Computed values

monoclinic Pd2AuCu2 (C2/m); DFT-r2SCAN; mean interatomic distance between palladium and its 12 nearest neighbouring atoms 2.720 Å
Nb2Co3Pd (C2); DFT-PBEsol; mean interatomic distance between palladium and its 12 nearest neighbouring atoms 2.665 Å; mean interatomic distance between cobalt and its 12 nearest neighbouring atoms 2.654 Å